{"formula": "hydroxylated α-cristobalite SiO2(101) (single silanols, 4.9 OH/nm²)", "case": "gain peak (mostly the C-O stretch of O bonded to C and Hf) in the infrared difference spectrum (after less before, reacting groups only, field normal to the surface, 20 cm-1 line width) of the step O-HfCl3* + iPrOH → O-HfCl2(OiPr)* + HCl (earlier: HfCl4 binds at O-H and loses Cl as HCl), 1.6 nm² surface cell", "xc": "r2SCAN+rVV10", "remark": "not checked against measurements; the product may have lower forms", "infrared intensity gained (per cell, as that of one line of the same height) [km/mol]": 8.9}
{"formula": "OH/H-terminated Ge(100)-(2×1) (one of each per dimer, all OH on the same side of the dimer row)", "case": "gain peak (mostly the antisymmetric C-H stretch of CH3 bonded to N; the higher in wavenumber of 2 such) in the infrared difference spectrum (after less before, reacting groups only, field normal to the surface, 20 cm-1 line width) of the step O-H* + Hf(NMe2)4 → O-Hf(NMe2)3* + HNMe2, 1.3 nm² surface cell", "xc": "r2SCAN+rVV10", "remark": "not checked against measurements; the product may have lower forms", "infrared intensity gained (per cell, as that of one line of the same height) [km/mol]": 27}
{"formula": "Si(001)-2×1 with adsorbed H on all spectator sites", "case": "gain peak (mostly the Ge-H stretch of GeH bonded to Ge and two Si) in the infrared difference spectrum (after less before, reacting groups only, field normal to the surface, 20 cm-1 line width) of the step NH3(g) → NH2* + H* (at the two atoms of one dimer (bare Ge and bare Ge)), 2.4 nm² surface cell", "xc": "r2SCAN+rVV10", "remark": "not checked against measurements; the product may have lower forms", "infrared intensity gained (per cell, as that of one line of the same height) [km/mol]": 23}
{"formula": "(2×2)-O/Ru(0001), 0.25 ML in hcp hollow sites", "case": "gain peak (mostly the antisymmetric C-H stretch of CH3 bonded to In) in the infrared difference spectrum (after less before, reacting groups only, field normal to the surface, 20 cm-1 line width) of the step InMe3 → InMe2* + Me*, 1.0 nm² surface cell", "xc": "r2SCAN+rVV10", "remark": "not checked against measurements; the product may have lower forms", "infrared intensity gained (per cell, as that of one line of the same height) [km/mol]": 7.6}
{"formula": "hydroxylated α-Al2O3(0001), with 15.3 bridging OH per nm²", "case": "gain peak (mostly the scissor of CH2 bonded to C and Zn) in the infrared difference spectrum (after less before, reacting groups only, field normal to the surface, 20 cm-1 line width) of the step O-SiMe3* + ZnEt2 → O-ZnEt* + SiMe3Et (earlier: SiMe3(NMe2) binds at O-H and loses NMe2 as HNMe2), 1.4 nm² cell", "xc": "r2SCAN+rVV10", "remark": "not checked against measurements; the product may have lower forms", "infrared intensity gained (per cell, as that of one line of the same height) [km/mol]": 2.5}